PBEsol gives the (010) facet of monoclinic Rb2HOBr (P21/m) (4.4 Å thin film) an ionization potential (IP) of 4.74 eV.